Formula	Symmetry	System	Functional	Result
orthorhombic ZrNbCN	Pmmm	3 + 3 superlattice	GGA-PBE	ΔHf -1.10 eV atom⁻¹
Mg3S2Se	R3	-	GGA-PBE	calculated band gap 2.95 eV
TiSe2	-	free-standing 2D crystal	HSE	IP 6.66 eV
tetragonal HgAlGaS4	I-4	1 + 1 superlattice	MACE-MPA-0 (machine-learned potential)	G_VRH 21.76 GPa; Hill Young's modulus EH 55.23 GPa; second-order elastic constant C11 59.20 GPa; second-order elastic constant C12 26.56 GPa; second-order elastic constant C13 33.41 GPa; second-order elastic constant C33 53.85 GPa
ScSbTe3	-	free-standing 2D crystal, two layers, turned 180°, Te over Te	PET-MAD-S 1.6+D3(BJ) (machine-learned potential)	binding energy per unit area between the two layers 0.237 J/m2
Mn2NiCuSb2	P-4m2	-	GGA-PBEsol	lattice parameter a 4.165 Å; c 5.945 Å; density ρ 7.660 g/cm3; average nearest-neighbour interatomic distance 2.543 Å; average distance from Sb to its 10 nearest neighbors 2.796 Å
rhombohedral CoNiSi2Ge2	R-3m	4 + 4 superlattice	MACE-MPA-0 (machine-learned potential)	cell volume per atom 14.3 Å3/atom
K2ClI	R-3m	-	MACE-MPA-0 (machine-learned potential)	cell volume per atom 38.8 Å3/atom
monoclinic MgSnSe2	Pm	-	SevenNet-l3i5 (machine-learned potential)	ΔHf -0.72 eV atom⁻¹
trigonal CrSiMo2N4	P-3m1	2 + 2 superlattice	GGA-PBEsol	cell volume per atom 8.9 Å3/atom
hexagonal MoSeTe	P-6m2	-	PBE+D3(BJ)	bulk modulus B0 53 GPa
K2TlInO2Se2	Pmm2	1 + 1 superlattice	GGA-PBEsol	mean density of states in a window of roughly ±0.4 eV centred on EF 0.207 states/eV per atom